First-principles data

Compound & System & Theory & Result \\
\hline
w-Al0.75Sc0.25N:Y with Y at 8.33% of cation sites & 0 GPa, Al32Sc12Y4N48 quasirandom supercell, single configuration & DFT-HSE06 & longitudinal acoustic velocity along c (open circuit) 8.70 km/s \\
dissociation AlBr* → Al* + Br* on Al/Sc-terminated Al3Sc(111) & - & RPBE//rev-vdW-DF2 & activation energy from the adsorbed reactant 0.42 eV; transition-state energy referenced to the vapour-phase reactant -1.40 eV \\